crystal	functional	remark	transition level below conduction band (+1/0) [eV]
Cr_ad on free-standing ML h-BN	dielectric-dependent range-separated hybrid r2SCAN	the conduction band edge is a weakly bound state; such values missed their lab check	4.84